An N atom (bonded to 2 C and Si, and to Zr of the surface; one of 2 alike) of intact adsorbed SiH(NMe2)3 on clean monoclinic ZrO2(-111) slab (areal coverage of 0.75 per square nanometer) was studied in r2SCAN ΔSCF on r2SCAN+rVV10 geometries (remark: not checked against measurements), where its core-level N 1s binding-energy shift (relative to N bonded to 2 C and Si in gaseous SiH(NMe2)3) equals -0.82 eV, its initial-state part of the N 1s shift (relative to N bonded to 2 C and Si in gaseous SiH(NMe2)3) equals 0.77 eV and its final-state (screening) part of the N 1s shift (relative to N bonded to 2 C and Si in gaseous SiH(NMe2)3) equals -1.59 eV.